Compound & Space group & Theory & Computed band gap [eV] \\
\hline
CuAl$_{2}$AsSe$_{2}$ & I-4m2, no. 119 & hybrid DFT (HSE06) & 1.83 \\